Within PBE+D3(BJ), Cs₆Cu₂SO (P-3m1, #164) (remark: doubtful) is found to have an orientationally averaged effective hole mass (harmonic average) of 4.965 m0.

Within r2SCAN+rVV10, a neutral O vacancy (site 2 of 2) in Sc₂GaAlO₆ (R3, #146) (40-site supercell) is found to have a calculated largest eigenvalue gap in the neighborhood of the Fermi level of 2.442 eV and a calculated electronic gap between occupied and empty levels of 2.442 eV.